At the PBE0-D3(BJ)//ωB97X-D3(BJ) level, dissociative electron ionisation of isolated Ir(CO)(N2) (products: Ir(CO), N2⁺, 2 e⁻) (remark: not checked against measurements) shows a thermochemical threshold energy at 0 K of 16.95 eV. At the PBE0-D3(BJ)//ωB97X-D3(BJ) level, the gas-phase ion-pair formation e⁻ + AlCl(OH2) → Al(OH2)⁺ + Cl⁻ + e⁻ (remark: not checked against measurements) shows a thermochemical threshold energy at 0 K of 6.74 eV. According to ωB97M-V//ωB97X-D3(BJ), the gas-phase ion-pair formation e⁻ + Al(nPr)Cl2 → Al(nPr)Cl⁺ + Cl⁻ + e⁻ (remark: not checked against measurements) has a thermochemical threshold energy at 0 K of 8.01 eV. At the B2GP-PLYP-D3(BJ)//ωB97X-D3(BJ) level, dissociative ionization of gas-phase PtI2 by electron impact to give PtI⁺ + I + 2e⁻ (remark: not checked against measurements; includes a large, rough spin-orbit shift) shows a thermochemical threshold energy at 0 K of 11.41 eV. At the r2SCAN-D4//ωB97X-D3(BJ) level, the gas-phase dissociative ionization e⁻ + Al(iBu)2 → Al(iBu)⁺ + iBu + 2 e⁻ (remark: not checked against measurements) shows a thermochemical threshold energy at 0 K of 8.84 eV. According to CCSD(T)//ωB97X-D3(BJ), the reaction SnOI(g) + e⁻ → SnI⁻(g) + O(g) (remark: not checked against measurements) has a thermochemical threshold energy at 0 K of 1.79 eV. At the r2SCAN-D4//ωB97X-D3(BJ) level, the gas-phase dissociative electron attachment e⁻ + Ni(C2H4)(CO)2 → Ni(C2H4)(CO)⁻ + CO (remark: not checked against measurements; the double hybrid and the other functionals disagree) shows a thermochemical threshold energy at 0 K of 1.33 eV. According to CCSD(T)//ωB97X-D3(BJ), the gas-phase dissociative electron attachment e⁻ + LaH(OMe)2 → LaH(OMe) + OCH3⁻ (remark: not checked against measurements) has a thermochemical threshold energy at 0 K of 3.30 eV. According to PBE0-D3(BJ)//ωB97X-D3(BJ), the gas-phase ion-pair formation e⁻ + CHF=CF → C2HF⁺ + F⁻ + e⁻ (parent molecule: 1,2-difluorovinyl radical) (remark: not checked against measurements) has a thermochemical threshold energy at 0 K of 10.29 eV. At the B2GP-PLYP-D3(BJ)//ωB97X-D3(BJ) level, the gas-phase dissociative ionization e⁻ + HfCpCl → HfCp + Cl⁺ + 2 e⁻ (remark: not checked against measurements; a ground state's spin is unsure; spin-contaminated) shows a thermochemical threshold energy at 0 K of 18.41 eV. According to CCSD(T)//ωB97X-D3(BJ), electron-impact ion-pair formation from gas-phase NBr2 giving NBr⁺ and Br⁻ (remark: not checked against measurements) has a thermochemical threshold energy at 0 K of 8.61 eV. According to PBE0-D3(BJ)//ωB97X-D3(BJ), the gas-phase dissociative ionization e⁻ + CF3OO → CF3O⁺ (much stretched) + O + 2 e⁻ (parent molecule: trifluoromethylperoxyl radical) (remark: not checked against measurements; DFT may falsely share the charge between the ion's pieces) has a thermochemical threshold energy at 0 K of 15.37 eV. At the PBE0-D3(BJ)//ωB97X-D3(BJ) level, the gas-phase dissociative electron attachment e⁻ + SiMe3(CH2Ph) → SiMe3⁻ + CH2Ph (remark: not checked against measurements) shows a thermochemical threshold energy at 0 K of 2.56 eV. According to PBE0-D3(BJ)//ωB97X-D3(BJ), the gas-phase ion-pair formation e⁻ + Hdmamp → (CH3)2NCH2C(CH3)2⁺ (rearranged) + OH⁻ + e⁻ (parent molecule: 1-dimethylamino-2-methyl-2-propanol) (remark: not checked against measurements) has a thermochemical threshold energy at 0 K of 7.76 eV. According to CCSD(T)//ωB97X-D3(BJ), the gas-phase dissociative ionization e⁻ + InMe2(PH3) → InMe(PH3) + CH3⁺ + 2 e⁻ (remark: not checked against measurements) has a thermochemical threshold energy at 0 K of 10.94 eV. At the B2GP-PLYP-D3(BJ)//ωB97X-D3(BJ) level, the gas-phase dissociative ionization e⁻ + tBu-amd → CH3CNC(CH3)3⁺ + NtBu + 2 e⁻ (parent molecule: the neutral radical of the N,N'-di-tert-butylacetamidinato ligand) (remark: not checked against measurements) shows a thermochemical threshold energy at 0 K of 8.17 eV. According to B2GP-PLYP-D3(BJ)//ωB97X-D3(BJ), the gas-phase ion-pair formation e⁻ + Fe(CO)3(SMe2) → Fe(CO)2(SMe2)⁻ + CO⁺ + e⁻ (remark: not checked against measurements; a ground state's spin is unsure; spin-contaminated) has a thermochemical threshold energy at 0 K of 15.34 eV. According to PBE0-D3(BJ)//ωB97X-D3(BJ), the gas-phase dissociative ionization e⁻ + acnac → CH3CCHC(O)CH3⁺ + NMe + 2 e⁻ (parent molecule: the neutral radical of the 4-methylamino-3-penten-2-onato ligand) (remark: not checked against measurements) has a thermochemical threshold energy at 0 K of 11.51 eV. According to PBE0-D3(BJ)//ωB97X-D3(BJ), the gas-phase dissociative ionization e⁻ + GeMe2F2 → GeMe2F⁺ + F + 2 e⁻ (remark: not checked against measurements) has a thermochemical threshold energy at 0 K of 12.58 eV. According to r2SCAN-D4//ωB97X-D3(BJ), the gas-phase dissociative ionization e⁻ + HfCpF3 → HfCpF2⁺ + F + 2 e⁻ (remark: not checked against measurements) has a thermochemical threshold energy at 0 K of 13.54 eV. According to ωB97M-V//ωB97X-D3(BJ), dissociative ionization of gaseous RhH(CO)3 to RhH(CO)2⁺ + CO + 2e⁻ by electron impact (remark: not checked against measurements) has a thermochemical threshold energy at 0 K of 9.26 eV. According to PBE0-D3(BJ)//ωB97X-D3(BJ), electron-impact ion-pair formation from gas-phase CF2BrI giving CFBrI⁺ and F⁻ (remark: not checked against measurements) has a thermochemical threshold energy at 0 K of 9.27 eV. At the ωB97M-V//ωB97X-D3(BJ) level, the electron-induced loss of a singly charged sulfur cation from gas-phase WSCl3 leaving neutral WCl3 and 2 free electrons (remark: not checked against measurements) shows a thermochemical threshold energy at 0 K of 15.14 eV. At the PBE0-D3(BJ)//ωB97X-D3(BJ) level, the gas-phase dissociative electron attachment e⁻ + BMe3 → BMe2⁻ + CH3 (remark: not checked against measurements) shows a thermochemical threshold energy at 0 K of 4.41 eV.